Task: estimate the r²SCAN+D3(BJ)-ATM+SOC result for W4Mo3 in R3m.
Answer: computed electronic band gap 0.00 eV

Task: estimate the PBEsol result for FrRb<sub>2</sub>Ag<sub>3</sub>As<sub>2</sub> in R-3m.
Answer: C33 41.95 GPa, C44 13.95 GPa, polycrystalline Poisson's ratio ν (Hill average) 0.290, longitudinal wave speed c<sub>L</sub> in a polycrystal 2.562 km s⁻¹, shear sound speed (polycrystalline) 1.393 km s⁻¹ and Θ<sub>D</sub> (elastic) 149.1 K